Calculated properties

1. Mo(PF3)3* dissociation to Mo(PF3)2* + PF3* on β-Mo2N(001) (Mo/N termination): harmonic transition-state theory on RPBE//rev-vdW-DF2 (remark: an earlier saddle may be higher; further bonds break past the saddle) log₁₀ of the forward rate constant k_f (s⁻¹) at 200 °C 5.1, log₁₀ of the forward rate constant k_f (s⁻¹) at 300 °C 6.4, log₁₀ of the forward rate constant k_f (s⁻¹) at 400 °C 7.3, log10(k_rev/s⁻¹) at 300 °C, per site at unit coverages 12.3
2. transfer of one chlorine atom from SiH2Cl2* to the surface, leaving SiH2Cl*, on NiSi(111) (Ni/Si-terminated, 1.7 preadsorbed CH2CHCH2/nm²), surface cell area 1.16 nm²: r²SCAN+rVV10//rev-vdW-DF2 (remark: the same calculation in rev-vdW-DF2 missed its lab check on clean surfaces' barriers; the saddle is mainly another motion than the bond's breaking; the clean surface's value is doubtful) transition-state destabilization relative to the clean surface, both energies referenced to the gas (positive = less stable) -0.29 eV